First-principles data

Mg2Y2Rh4SnSi3 (Cm, no. 8) by BEEF-vdW → N(E) within ~0.4 eV of EF 0.471 states/eV per atom